Calculated properties

## DEZn adsorbed on clean Re(0001), coverage 0.95 per nm², reacted: split into ZnC2H5 (on Re) and C2H5 (on Re), 1 Zn-C bond opened
rev-vdW-DF2 results
shortest adsorbate–surface Zn–Re distance: 2.71 angstrom